DFT results

TiTaNbRu3 (P4mm) by OFR2 (remark: doubtful: it includes the strain energy of another functional's geometry) -> ΔH_f -0.44 eV per atom
AgRbTe (No. 194) by PET-OMat-S+D3(BJ) (machine-learned potential) -> ΔH_f -0.60 eV per atom
CuPt2 (No. 194) by DFT-r2SCAN -> cell length a 2.718 Å, cell length c 13.32 Å, crystal density 17.67 g/cm3, average nearest-neighbour interatomic distance 2.637 Å
O8PdPtRu2 (No. 71) by PBEsol+DMFT -> max. long-lived d moment (PM state) 1.475 Bohr magnetons, maximum short-time (τ = 0) d-shell moment 2.026 Bohr magnetons
NbPt2 (No. 139) by DFT-HSE06 (remark: doubtful: it includes the strain energy of another functional's geometry) -> ΔH_f -0.86 eV per atom
GaPdRuTi (No. 119), on the lattice of ZrRuPdGa by DFT-PBEsol -> ρλ along the c-axis 5.898 10⁻¹⁶ Ω m²
Al2O6W (No. 162), at 7.5 GPa by DFT-HSE06 -> calculated band gap 3.88 eV
Li2NNa (No. 119) by DFT-r2SCAN -> CBM effective mass 0.17 m0